First-principles data

* Si, Si vacancy, charge -1, spin 1/2, about C2v symmetry, nucleus: Si with 3 Si at 2.35 to 2.40 Å, with the most spin, mean of 2 alike: HSE06 (remark: not the lowest state that a search found; the ground state is unsure) net spin on the atom (in its Voronoi cell) 0.260 electrons, net s spin on the atom (in its PAW sphere) 0.041 electrons, net p spin on the atom (in its PAW sphere) 0.080 electrons
* 4H-SiC, F–O complex (F_C–O_i), 4H polytype, charge 0, spin 1/2, on the quasi-cubic site of C, about Cs symmetry, nucleus: C with 4 Si at 1.87 to 1.89 Å, 4.54 Å from the atom with the most spin, mean of 2 alike: r²SCAN on HSE06 geometries (remark: probably depends on the cell's size) net spin on the atom (in its Voronoi cell) 0.007 electrons